formula  symmetry  system  functional  remark  highest-frequency Γ mode without LO–TO splitting [cm-1]
RbAg3S2  P-4m2  at 0.5 GPa  HSE06  without LO-TO splitting  235
WAlO4  C2/m  -  r²SCAN  without LO-TO splitting  897
PbZn2YMg  I-4m2  -  GGA-PBEsol  without LO-TO splitting  265
GaYLaGe  Amm2  -  HSE06  without LO-TO splitting  197
AlZn2YSi  Imm2  -  PET-OMat-S (machine-learned potential)  without LO-TO splitting  374
dizirconium carbide  P-3m1  -  LDA  without LO-TO splitting  570
Sn2Pb2S3Se  R-3m  -1.5% uniaxial strain along [0001]  GGA-PBEsol  without LO-TO splitting  230
ZnLaGe  P6/mmm  -  MACE-MPA-0 (machine-learned potential)  without LO-TO splitting  184
SnHgCuNaSe4  I-4  -  r²SCAN  without LO-TO splitting  231
thortveitite-type scandium digermanate  -  +0.75% biaxial strain in the (100) plane  GGA-PBEsol  without LO-TO splitting  988
Hg4SeTe3  Pmm2  -  GGA-PBEsol  without LO-TO splitting  157
Sc2GeO5  Cmc21  -  GGA-PBEsol  without LO-TO splitting  861
CdZnAg2Au4  I4/mmm  -  r²SCAN  without LO-TO splitting  157
Ag2NaKSe2  P-3m1  -  PET-MAD-S 1.6 (machine-learned potential)  without LO-TO splitting  172
TiHfMg2O6  R3  +1.5% uniaxial strain along [0001], other dimensions held  GGA-PBEsol  without LO-TO splitting  751
Sb4O2S2TeSe  Cm  +2% uniaxial strain along [010], other dimensions held  PET-OMat-S+D3(BJ) (machine-learned potential)  without LO-TO splitting  558